Computed values

HSE06 gives the CuAg4(110) surface [P4/mmm, #123] (t_film = 4.0 Å) (remark: doubtful) an average DOS within approximately ±0.2 eV of the Fermi level of 0.309 states/eV per atom.

BEEF-vdW gives the (110) surface of TaRh2Al [P4/mmm] (6.1 Å film) (remark: doubtful) an average DOS within approximately ±0.2 eV of the Fermi level of 0.663 states/eV per atom.

r2SCAN gives the Hf2CSb(11-20) surface [P6_3/mmc, #194] (t_film = 6.8 Å) an average DOS within approximately ±0.2 eV of the Fermi level of 0.439 states/eV per atom.

HSE03 gives the (11-20) surface of MgLaSc2Pd4 [R-3m] (11.4 Å film) an average DOS within approximately ±0.2 eV of the Fermi level of 0.586 states/eV per atom.

HSEsol gives the (100) surface of Zr4NbN4 [I4/m] (7.1 Å film) an average DOS within approximately ±0.2 eV of the Fermi level of 0.279 states/eV per atom.

HSE06 predicts that the SnPtRhSc(100) surface [I-4m2, #119] (t_film = 8.4 Å) has an average DOS within approximately ±0.2 eV of the Fermi level of 0.508 states/eV per atom.

PBEsol predicts that the (100) surface of Ag3Zn4Al4 [P-1] (4.7 Å film) has an average DOS within approximately ±0.2 eV of the Fermi level of 0.373 states/eV per atom.

rev-vdW-DF2 gives the (110) surface of LaPd2Sn2 [C2/m] (13.0 Å film) an average DOS within approximately ±0.2 eV of the Fermi level of 0.528 states/eV per atom.

LDA predicts that the (10-10) surface of Y3IrPd2Al3 [P-62m] (12.1 Å film) has an average DOS within approximately ±0.2 eV of the Fermi level of 0.697 states/eV per atom.

HSE06 gives a film with its surfaces parallel to the (0001) planes of ZnMg4Ca2 (roughly 15 angstroms thick, using the ordered phase's crystallographic axes, outermost magnesium atoms replaced by cadmium) an average DOS within approximately ±0.2 eV of the Fermi level of 0.562 states/eV per atom.

r2SCAN gives Co3Al [Fm-3m] an average DOS within approximately ±0.2 eV of the Fermi level of 0.739 states/eV per atom, a ⟨vF⟩ of 3.570 10⁵ m/s, a spin polarization near the Fermi level of -59.48 % and a largest atomic spin magnetic moment of 2.092 μB.

vdW-DF3-opt2 gives GaMo2B [P6_3/mmc, #194] an average DOS within approximately ±0.2 eV of the Fermi level of 0.520 states/eV per atom.

PBEsol predicts that Ti4HfC5 [I4/m, #87] has an average DOS within approximately ±0.2 eV of the Fermi level of 0.148 states/eV per atom, a GH of 184.7 GPa, a VRH-averaged elastic modulus E of 448.1 GPa, an elastic tensor component C11 of 528.3 GPa, an elastic tensor component C12 of 135.2 GPa and an elastic tensor component C13 of 118.8 GPa.

r2SCAN gives the (110) surface of Cr3Pd2 [I4/mmm] (5.9 Å film) (remark: doubtful) an average DOS within approximately ±0.2 eV of the Fermi level of 0.883 states/eV per atom, a spin polarization near the Fermi level of 44.56 % and a largest atomic spin magnetic moment of 3.401 μB.

HISS gives a film with its surfaces parallel to the (110) planes of Mn2As (thickness ≈ 8 Å, Cu substituted for the outermost Mn) an average DOS within approximately ±0.2 eV of the Fermi level of 0.170 states/eV per atom, a spin polarization near the Fermi level of 71.43 % and a largest atomic spin magnetic moment of 4.157 μB.

HSE06 gives MnTiSb [P4/nmm, #129] an average DOS within approximately ±0.2 eV of the Fermi level of 0.259 states/eV per atom.

HSE06 gives the In5N2P2Sb(100) surface [I-4m2, #119] (t_film = 7.8 Å) an average DOS within approximately ±0.2 eV of the Fermi level of 0.094 states/eV per atom.

r2SCAN predicts that the Ni2LaMgAs2(10-10) surface [P-3m1, #164] (t_film = 10.7 Å) has an average DOS within approximately ±0.2 eV of the Fermi level of 0.521 states/eV per atom.

PBEsol gives the (100) surface of ScRhPtIn [I-4m2] (10.7 Å film) an average DOS within approximately ±0.2 eV of the Fermi level of 0.434 states/eV per atom.

r2SCAN+SOC predicts that Ti6In2N [Fm-3m] has an average DOS within approximately ±0.2 eV of the Fermi level of 1.362 states/eV per atom.

r2SCAN predicts that SnV2 [I4/mmm, #139] has an average DOS within approximately ±0.2 eV of the Fermi level of 0.637 states/eV per atom and a ⟨vF⟩ of 3.373 10⁵ m/s.

SG4 predicts that the AlZn2Sc2(100) surface [P4/mbm, #127] (t_film = 13.4 Å) has an average DOS within approximately ±0.2 eV of the Fermi level of 0.802 states/eV per atom.

PBEsol gives the (100) surface of La3Co [Pnma] (6.9 Å film) an average DOS within approximately ±0.2 eV of the Fermi level of 1.127 states/eV per atom.

WC gives the (110) surface of HfZr3Pd2 [P4mm] (9.3 Å film) an average DOS within approximately ±0.2 eV of the Fermi level of 1.045 states/eV per atom.

PBEsol gives the Ni3Rh2(001) surface [Immm, #71] (t_film = 19.2 Å) an average DOS within approximately ±0.2 eV of the Fermi level of 1.901 states/eV per atom, a spin polarization near the Fermi level of -21.54 % and a largest atomic spin magnetic moment of 0.653 μB.

vdW-DF-cx gives GaInCa3 [Cmcm, #63] an average DOS within approximately ±0.2 eV of the Fermi level of 0.516 states/eV per atom.

PBEsol predicts that Ga2Cu3NiHf2 [P3m1, #156] has an average DOS within approximately ±0.2 eV of the Fermi level of 0.437 states/eV per atom, a GH of 72.24 GPa, a VRH-averaged elastic modulus E of 187.7 GPa, an elastic tensor component C11 of 255.2 GPa, an elastic tensor component C12 of 121.4 GPa and an elastic tensor component C13 of 93.22 GPa.

r2SCAN gives the (100) surface of SrNi2P2 [I4/mmm] (7.8 Å film) an average DOS within approximately ±0.2 eV of the Fermi level of 0.559 states/eV per atom.

HISS gives the Sn2Pd4YMg(10-10) surface [R-3m, #166] (t_film = 6.7 Å) an average DOS within approximately ±0.2 eV of the Fermi level of 0.373 states/eV per atom.

HISS gives the (110) surface of Pt3AuZn4 [P4/mmm] (10.1 Å film) (remark: doubtful) an average DOS within approximately ±0.2 eV of the Fermi level of 0.289 states/eV per atom.

PBEsol predicts that a (100) film of Ti5Sn (about 8 Å thick, with Nb for the outermost Ti) has an average DOS within approximately ±0.2 eV of the Fermi level of 1.411 states/eV per atom.

PBEsol predicts that the (100) surface of Pt10GeSi4 [C2/m] (10.2 Å film) has an average DOS within approximately ±0.2 eV of the Fermi level of 0.351 states/eV per atom.